DFT results

| crystal | space group | theory | result |
|---|---|---|---|
| tetragonal ScCaNaF6 | P42nm, no. 102 | DFT-r2SCAN | ΔEf -3.97 eV atom⁻¹ |
| NaGeNbO5 | C2/c | DFT-r2SCAN | energy separation ΔE to the next valence band 0.01 eV |
| cubic V3Te | Pm-3n, no. 223 | DFT-r2SCAN | imaginary part of the dielectric constant due to interband transitions at 3 eV 18; imaginary part of the dielectric constant due to interband transitions at 5 eV 7.1 |
| rhombohedral AlPt4Sc2La | R-3m, no. 166 | DFT-r2SCAN | imaginary part of the dielectric constant due to interband transitions at 0.5 eV 38; imaginary part of the dielectric constant due to interband transitions at 0.75 eV 34; imaginary part of the dielectric constant due to interband transitions at 1 eV 46; imaginary part of the dielectric constant due to interband transitions at 1.25 eV 50; imaginary part of the dielectric constant due to interband transitions at 1.5 eV 45; imaginary part of the dielectric constant due to interband transitions at 2 eV 21 |
| scheelite-type rubidium pertechnetate | - | DFT-r2SCAN | electron density-of-states effective mass 3.3 m₀; CB effective density of states at 300 K 1.5e+20 cm^-3; splitting between the lowest and second-lowest conduction bands 0.03 eV; hole effective mass mp* 10 m₀; hole DOS effective mass 20 m₀; effective density of states for holes at T = 300 K 2.3e+21 cm^-3 |
| tetragonal C8H24O4P2S | P42/nmc, no. 137 | r2SCAN+rVV10 shifted to the HSE06 gap | ordinary index no at 589 nm (E ⊥ c) 1.62; refractive index along the c axis at 589 nm 1.64 |
| monoclinic Co2Y3Ge4 | C2/m, no. 12 | DFT-r2SCAN | single-crystal elastic constant C11 154 GPa; single-crystal elastic constant C12 83.0 GPa; single-crystal elastic constant C13 42.0 GPa; single-crystal elastic constant C22 188 GPa; single-crystal elastic constant C23 39.6 GPa; single-crystal elastic constant C33 209 GPa |
| cubic Co6La12Ge | Im-3, no. 204 | r2SCAN + SOC | anisotropy constant K 0.058 MJ/m³; MAE 0.031 meV per magnetic atom |